DFT results

formula  space group  system  theory  remark  result  measured
pyrite cobalt disulphide  -  v_Co (q = 0), 24-atom cell, Co-rich growth conditions  r²SCAN  -  formation enthalpy 1.57 eV  -
Mg₅Rh₄Ga₂ (001)  P1̄  22.4 Å thick layer  HISS  -  work function Φ 4.32 eV  -
β-cristobalite silicon(IV) oxide  I4̄2d  -  mBJ  -  calculated widest DOS gap near the Fermi level EF 9.157 eV; calculated E_LUMO − E_HOMO 9.157 eV  SiO2 (phase not stated): band gap = 9.0 eV (indirect)
MoSTe  Pmmn  two-dimensional (2D) nanosheet, 1-layer  r2SCAN+D3(BJ)-ATM  -  calculated bandgap energy 1.28 eV  -
Al5P2As3  C2  (100) surface, 8.8 Å film  HSE  -  electron affinity (EA) 4.52 eV  -
Rh₂CuGe  Fm3̄m  Ru_Rh, 1 of 16 replaced  r²SCAN  doubtful  density of states N(E) averaged over approximately EF ± 0.4 eV 0.465 states/eV per atom  -
Mg2Zn3S4Se  I-4m2  (100) surface, 7.8 Å film  PBEsol+D3(BJ)  -  electron affinity (EA) 3.25 eV  -
ScAgSn₂Se₄  P2/m  Sc_Sn (q = 0) (site 2 of 2), 32-atom cell, μi = μi(pure element)  r²SCAN  -  formation enthalpy -3.03 eV  -
gamma-dinickel orthosilicate  -  C_Si, 1 of 4 replaced  GGA-PBEsol  -  substitution energy E_sub 6.14 eV  -
Ga₃Al₃P₄As₂  Pm  Sb_As (next to 1 Al and 3 Ga), 1 of 4 replaced  r²SCAN  -  cell length a 6.830 Å; unit-cell parameter b 3.944 Å; lattice parameter c 9.641 Å; average distance from the impurity site to the 4 nearest atoms 2.561 Å; relative change in volume per atom 2.146 %  -
L10 TaIr (110)  -  6.0 Å thick layer  GGA-PBEsol  -  work function Φ 4.79 eV  -
SrYAu2Al2  Pmn21  -  GGA-PBEsol  -  E_form -0.70 eV/atom  -